Computed values

Task: estimate the r2SCAN-D4/SMD//B3LYP-D4 result for the reaction H<sub>2</sub>O<sub>2</sub> + [SiH<sub>2</sub>(BH<sub>3</sub>)(SiH<sub>2</sub>OH)]⁻ → H<sub>2</sub>O + [SiH<sub>2</sub>(BH<sub>3</sub>)(OSiH<sub>2</sub>OH)]⁻ in aqueous solution (solutes in molecular (undissociated) form, 1 M in pure water, implicit solvation only) (remark: checked against only a few measurements).
Answer: ΔG of reaction (25 °C) -521.6 kJ mol⁻¹

Q: What does r2SCAN-D4//ωB97X-D3(BJ) give for the gas-phase reaction Ru(C2H5)Cp(CO)2 + cyclo[OSiH2OSiH2OSiH2OSiH2] → Ru(OSiH2OSiH2OSiH2OSiH2CH2CH3)Cp(CO)2 (second reactant: a molecular model of a siloxane ring of four Si; surface modeled: silica) (remark: not checked against measurements)?
A: The enthalpy of reaction at 298 K is 92.3 kJ mol⁻¹.

Q: What does a collision-limit estimate on ωB97M(2)//PBE0-D3(BJ) with Lindemann falloff give for the gas-phase reaction MoOBr → MoBr + O (remark: not checked against measurements)?
A: The log k upper limit (base 10, k in s⁻¹) at 300 °C and 100 Pa N<sub>2</sub> is -46.7.

Q: What does r2SCAN+rVV10 give for the reaction MoO2Cl2 → MoO2Cl* + Cl* at a full inhibitor layer of acetic acid (bound by AcOH → C2H3O2* + ½ H2; 6.8 per nm²) on bare Co(0001) (1.47 nm² cell) (remark: not checked against measurements)?
A: The reaction energy before product desorption, relative to the separated reactants is -0.04 eV.